Computed values

At the PBE+SOC level, LuCu2Si2 (I4/mmm) (on the lattice of CaCu2Si2) shows a density of electronic states g(E) within roughly 0.2 eV on either side of the Fermi level of 0.240 states/eV per atom.